Relaxed structures from a DFT study of Sb on Sn's site in SnO2 (P42/mnm)

They can include metastable forms and reference structures, such as a clean host or a free molecule. Learned potentials proposed many of the starting structures, and made any amorphous part.

A periodic cell (O80SbSn39, charge +1), relaxed in HSE06:
120
Lattice="9.5091 -4.7546 -6.3757 -4.7546 -9.5091 6.3757 -9.5091 4.7546 -6.3757" pbc="T T T"
O 0.904 -0.902 -11.223
O 1.444 -3.28 -9.575
O -1.443 -1.45 -9.572
Sn 0 0 -9.556
O -3.277 1.442 -9.576
O -3.838 -5.687 -7.964
O -0.922 -3.838 -7.969
O 3.837 -3.831 -7.976
Sn -2.371 -2.38 -7.967
Sn 2.378 -2.378 -7.971
O -3.82 -0.924 -7.973
O 0.921 -0.921 -7.975
O -5.659 0.916 -7.971
O -3.346 -8.096 -6.376
O -1.477 -6.228 -6.376
O 3.298 -6.209 -6.376
Sn 0 -4.759 -6.376
Sn 4.747 -4.753 -6.376
Sn -4.755 -4.748 -6.376
O -3.296 -3.3 -6.376
O 1.456 -3.3 -6.376
O 6.209 -3.297 -6.376
O -6.206 -1.458 -6.376
O -1.449 -1.456 -6.376
Sn -4.741 -0.012 -6.376
Sn 0 0 -6.376
O -8.05 1.455 -6.376
O -3.294 1.454 -6.376
O -5.659 -8.607 -4.847
O -0.937 -8.588 -4.791
O 3.838 -8.586 -4.781
Sn -7.153 -7.112 -4.788
Sn -2.378 -7.128 -4.772
Sn 2.377 -7.131 -4.781
Sn 7.132 -7.135 -4.772
O -3.838 -5.687 -4.787
O 0.916 -5.677 -4.781
O 5.691 -5.675 -4.79
O -5.678 -3.837 -4.781
O -0.922 -3.838 -4.782
O 3.837 -3.831 -4.776
Sn -7.132 -2.377 -4.782
Sn -2.371 -2.38 -4.785
Sn 2.378 -2.378 -4.781
O -8.587 -0.917 -4.78
O -3.82 -0.924 -4.778
O 0.921 -0.921 -4.776
O -5.659 0.916 -4.78
Sn -7.111 2.358 -4.788
O -1.478 -10.951 -3.2
Sn -0.01 -9.499 -3.191
Sn 4.755 -9.509 -3.186
O -3.311 -8.059 -3.196
O 1.452 -8.052 -3.189
O 6.216 -8.054 -3.183
O -6.199 -6.228 -3.2
O -1.462 -6.209 -3.183
O 3.302 -6.211 -3.189
Sn -4.754 -4.755 -3.19
Sn -0.001 -4.753 -3.186
Sn 4.764 -4.764 -3.191
Sn -9.519 -4.745 -3.185
O -8.057 -3.297 -3.187
O -3.293 -3.3 -3.193
O 1.444 -3.28 -3.176
O -10.971 -1.454 -3.193
O -6.207 -1.457 -3.187
O -1.444 -1.45 -3.179
Sn -9.51 0.001 -3.19
Sn -4.745 -0.009 -3.185
Sn 0 0 -3.196
O -3.277 1.442 -3.176
Sn 2.356 -11.866 -1.587
O 0.904 -10.425 -1.595
O -5.676 -8.587 -1.6
O -0.935 -8.584 -1.598
O 3.832 -8.591 -1.595
Sn -7.133 -7.13 -1.595
Sn -2.384 -7.129 -1.591
Sn 2.377 -7.132 -1.594
O -8.592 -5.678 -1.6
O -3.832 -5.671 -1.593
O 0.922 -5.672 -1.595
O -10.446 -3.834 -1.585
O -5.671 -3.831 -1.595
O -0.917 -3.821 -1.589
Sn -11.887 -2.373 -1.603
Sn -7.132 -2.377 -1.595
Sn -2.377 -2.381 -1.603
Sn 2.398 -2.396 -1.587
O -8.593 -0.923 -1.595
O -3.818 -0.92 -1.585
O 0.904 -0.902 -1.528
O -1.461 -10.962 0
O 3.295 -10.963 0
Sn -0.014 -9.497 0
O -3.306 -8.052 0
O 1.451 -8.051 0
O -10.963 -6.211 0
O -6.211 -6.209 0
O -1.459 -6.208 0
Sn -9.502 -4.755 0
Sn 0 -4.76 0
Sn -4.754 -4.75 0
O -8.053 -3.299 0
O -3.278 -3.281 0
O -1.409 -1.412 0
Sb 0 0 0
O 0.904 -10.425 1.595
O -5.676 -8.587 1.6
O -0.935 -8.584 1.598
Sn -7.133 -7.13 1.595
Sn -2.384 -7.129 1.591
O -8.592 -5.678 1.6
O -3.833 -5.671 1.594
O -0.917 -3.821 1.588
O -1.478 -10.95 3.2
O -3.311 -8.059 3.196
O -6.199 -6.228 3.199
O -5.658 -8.607 4.847

A periodic cell (O80SbSn39, charge +1), relaxed in DD-r2SCAN (24.3% exact exchange):
120
Lattice="9.4416 -4.7208 -6.343 -4.7208 -9.4416 6.343 -9.4416 4.7208 -6.343" pbc="T T T"
O 0.899 -0.897 -11.166
O 1.431 -3.258 -9.526
O -1.432 -1.438 -9.524
Sn 0 0 -9.507
O -3.255 1.429 -9.527
O -3.808 -5.649 -7.923
O -0.917 -3.809 -7.928
O 3.808 -3.802 -7.935
Sn -2.354 -2.363 -7.926
Sn 2.361 -2.362 -7.93
O -3.791 -0.92 -7.932
O 0.917 -0.917 -7.934
O -5.621 0.912 -7.93
O -3.324 -8.041 -6.343
O -1.463 -6.181 -6.343
O 3.277 -6.164 -6.343
Sn -4.721 -4.715 -6.343
Sn 0 -4.726 -6.343
Sn 4.714 -4.719 -6.343
O -3.274 -3.279 -6.343
O 1.444 -3.279 -6.343
O 6.164 -3.277 -6.343
O -6.16 -1.446 -6.343
O -1.436 -1.445 -6.343
Sn -4.707 -0.011 -6.343
Sn 0 0 -6.343
O -7.995 1.444 -6.343
O -3.272 1.441 -6.343
O -5.62 -8.545 -4.823
O -0.931 -8.526 -4.766
O 3.809 -8.524 -4.756
Sn -7.1 -7.064 -4.763
Sn 2.36 -7.081 -4.756
O -3.808 -5.649 -4.763
O 0.912 -5.639 -4.756
O 5.652 -5.636 -4.766
O -5.639 -3.808 -4.756
O -0.917 -3.809 -4.758
O 3.808 -3.801 -4.751
Sn -7.081 -2.36 -4.757
Sn -2.354 -2.363 -4.76
Sn 2.361 -2.362 -4.756
O -8.523 -0.913 -4.756
O -3.791 -0.92 -4.753
O 0.917 -0.917 -4.751
O -5.621 0.912 -4.756
Sn -7.062 2.343 -4.763
Sn -2.36 -7.077 -4.748
Sn 7.081 -7.086 -4.748
O -1.466 -10.871 -3.184
Sn -0.009 -9.433 -3.174
Sn 4.721 -9.443 -3.169
O -3.289 -8.004 -3.181
O 1.44 -7.997 -3.172
O 6.17 -8 -3.166
O -6.152 -6.184 -3.183
O -1.449 -6.163 -3.166
O 3.281 -6.166 -3.172
Sn -9.451 -4.712 -3.169
Sn -4.72 -4.722 -3.174
Sn 0 -4.72 -3.169
Sn 4.73 -4.73 -3.174
O -8.002 -3.276 -3.17
O -3.272 -3.279 -3.176
O 1.431 -3.258 -3.16
O -10.891 -1.442 -3.176
O -6.16 -1.445 -3.17
O -1.432 -1.438 -3.162
Sn -9.442 0.001 -3.174
Sn -4.711 -0.009 -3.169
Sn 0 0 -3.179
O -3.255 1.429 -3.159
Sn 2.342 -11.784 -1.579
O 0.901 -10.354 -1.587
O -5.637 -8.525 -1.591
O -0.93 -8.522 -1.589
O 3.802 -8.529 -1.587
Sn -7.082 -7.08 -1.587
Sn -2.367 -7.079 -1.583
Sn 2.36 -7.081 -1.586
O -8.529 -5.64 -1.592
O -3.803 -5.633 -1.585
O 0.919 -5.634 -1.587
O -10.373 -3.805 -1.577
O -5.633 -3.803 -1.587
O -0.912 -3.792 -1.58
Sn -11.801 -2.356 -1.595
Sn -7.081 -2.36 -1.586
Sn -2.361 -2.365 -1.595
Sn 2.379 -2.378 -1.579
O -8.53 -0.918 -1.587
O -3.789 -0.915 -1.577
O 0.899 -0.897 -1.519
O -1.449 -10.883 0
O 3.274 -10.885 0
Sn -0.013 -9.431 0
O -3.284 -7.997 0
O 1.439 -7.996 0
O -10.885 -6.164 0
O -6.164 -6.163 0
O -1.447 -6.163 0
Sn -9.434 -4.722 0
Sn -4.72 -4.716 0
Sn 0.001 -4.727 0
O -7.998 -3.278 0
O -3.257 -3.261 0
O -1.397 -1.401 0
Sb 0 0 0
O 0.9 -10.354 1.587
O -5.637 -8.525 1.592
O -0.93 -8.522 1.589
Sn -7.082 -7.08 1.587
Sn -2.367 -7.079 1.583
O -8.529 -5.64 1.592
O -3.803 -5.633 1.586
O -0.912 -3.792 1.58
O -1.466 -10.871 3.184
O -3.289 -8.004 3.181
O -6.152 -6.184 3.183
O -5.62 -8.545 4.824
